DFT results

TiSn9O20 (space group C2/m, #12) was studied in the study of doping limits (r²SCAN, against HSE06's band edges), where its n-type Fermi-level limit below E_C equals -1.54 eV and its VBM-referenced Fermi energy at the hole-doping limit equals 0.83 eV.
Within the study of doping limits (r²SCAN, against HSE06's band edges), CaMg2N2 (space group P-3m1) is found to have an n-type Fermi-level limit below E_C of 0.34 eV and a VBM-referenced Fermi energy at the hole-doping limit of 0.20 eV.